## In3GaSbBi3 (Pmm2)
LDA results
density of states within about 0.4 eV of the Fermi level: 0.388 states/eV per atom

## ordered Hf0.2Ti0.8N (C2/m), point defect S(N) (next to 1 Hf and 5 Ti), sublattice concentration 1/15
LAK results
density of states within about 0.4 eV of the Fermi level: 0.413 states/eV per atom

## AgAl (Pm), point defect Zn(Ag) (site 3 of 4), 25% Zn-doped, under +1.5% (001) epitaxial strain
GGA-PBEsol results
remark: doubtful: the k-mesh, or the interpolation on it, may be too coarse
density of states within about 0.4 eV of the Fermi level: 0.345 states/eV per atom

## Hf2Ta3C5 (R-3m), point defect O(C) (site 2 of 3), 6.67% O doping
TPSS results
density of states within about 0.4 eV of the Fermi level: 0.250 states/eV per atom

## Mg6CdIn (P4/mmm)
LDA results
density of states within about 0.4 eV of the Fermi level: 0.388 states/eV per atom

## IrCo2Ni (P3m1)
GGA-PBEsol results
density of states within about 0.4 eV of the Fermi level: 1.189 states/eV per atom
spin polarisation near the Fermi level: -33.37 %
largest spin moment on one atom: 1.843 μB

## NbMoS3Se (P3m1), point defect Cl(S) (site 2 of 6), 16.7% Cl doping
optB88-vdW results
density of states within about 0.4 eV of the Fermi level: 0.567 states/eV per atom

## MoAl5 (P-1), point defect Cd(Al) (next to 9 Al and 3 Mo), sublattice concentration 1/30
LDA results
density of states within about 0.4 eV of the Fermi level: 0.220 states/eV per atom

## Ge3Sn (P-4m2), neutral Ge vacancy (next to 4 Ge), 32-atom cell
GGA-PBE results
density of states within about 0.4 eV of the Fermi level: 0.288 states/eV per atom

## Ti3C2Si MAX phase, point defect N(C), 8.33% N doping
r²SCAN results
density of states within about 0.4 eV of the Fermi level: 0.308 states/eV per atom

## Fe3Ni (Fm-3m)
GGA-PBEsol results
density of states within about 0.4 eV of the Fermi level: 1.111 states/eV per atom
spin polarisation near the Fermi level: -47.38 %
largest spin moment on one atom: 2.643 μB

## Mg3Ni20B6 (Fm-3m), Pt substituting for Ni (14-fold site), 1 in 20
LDA results
remark: doubtful
density of states within about 0.4 eV of the Fermi level: 0.711 states/eV per atom

## YLuB4C4 (P4/m)
r²SCAN results
density of states within about 0.4 eV of the Fermi level: 0.159 states/eV per atom

## ordered Hf0.25Zr0.75N (Pm-3m)
GGA-PBEsol results
density of states within about 0.4 eV of the Fermi level: 0.318 states/eV per atom
highest zone-centre vibration of the computed cell: 509.1 cm⁻¹
energy of mixing from HfN and ZrN in the Fm-3m structure: 0.397 meV/atom

## ScGaAl2P4 (P4/mmm), neutral point defect V(Ga), 32-atom supercell at +3% (001) epitaxial strain
r²SCAN results
density of states within about 0.4 eV of the Fermi level: 0.335 states/eV per atom

## HfZrTiN3 (P3m1), point defect Sn(Hf), sublattice concentration 1/4
GGA-PBEsol results
density of states within about 0.4 eV of the Fermi level: 0.356 states/eV per atom